Computed values

formula & space group & case & functional & remark & result \\
\hline
MgPt8 & I4/mmm & (110) surface, 11.7 Å film & HISS & - & mean density of states in a window of roughly ±0.2 eV centred on EF 0.611 states/eV per atom \\
triclinic Mg₂AgAuIn₂Te₆ & P1 & - & HSE06 hybrid DFT & - & mass per unit volume 5.531 g/cm3; average nearest-neighbor distance 2.769 angstrom; a-axis length 7.898 angstrom; lattice parameter b 7.906 angstrom; c-axis lattice parameter 7.921 angstrom; average distance between Ag and its 4 nearest neighbours 2.799 angstrom \\
hexagonal Rh-Zn-Ga compound RhZn₂Ga & P6₃/mmc & - & DFT (PBEsol) & - & lowest Γ-point phonon frequency excluding acoustic modes (imaginary reported as negative) 66.65 cm⁻¹ \\
TiMn2Al & P4/mmm & Re substituting for Mn, 1 in 16 & DFT (PBEsol) & - & mean density of states in a window of roughly ±0.4 eV centred on EF 0.728 states/eV per atom; spin polarization near the Fermi level -48.47 %; net spin magnetisation per cell 22.53 Bohr magnetons; max. atomic spin moment ms 1.864 Bohr magnetons \\
hexagonal LaPd₆Si₄ (lanthanum palladium silicide) & P-6m2 & Al_Si center (9-fold site), 1 in 12 & r2SCAN meta-GGA & - & a-axis length 7.093 angstrom; c-axis lattice parameter 3.992 angstrom; mean distance between the dopant and its 9 nearest neighbours 2.578 angstrom; ΔV_atom/V_atom 0.339 % \\
rhombohedral potassium metathioborate (KBS₂) & R-3c & (10-11) surface, 10.7 Å film & DFT (PBEsol) & - & VBM depth below vacuum 5.19 eV \\
rhombohedral ordered Ta₀.₅Nb₀.₅C & R3m & O_C center (site 2 of 8), 4.17% O & r2SCAN meta-GGA & - & a-axis length 3.168 angstrom; c-axis lattice parameter 62.02 angstrom; mean distance between the dopant and its 6 nearest neighbours 2.400 angstrom; ΔV_atom/V_atom 0.421 % \\
monoclinic Y-Pt-Zn compound Y₃Pt₂Zn₉ & C2/m & V_Zn⁰ center (8-fold site), 28-atom cell, from the pure elements & HSE06 hybrid DFT & doubtful: it includes the strain energy of another functional's geometry & ΔEf 1.23 eV \\